Computed values

hexagonal Mg2PCl [P-6m2, no. 187] | PBEsol | bulk modulus B0: 51 GPa
Hf2W2AlC3 [P-3m1], neutral Al vacancy, 48-atom cell, from the pure elements | SevenNet-0 (machine-learned potential) | defect formation enthalpy ΔHf: 1.9 eV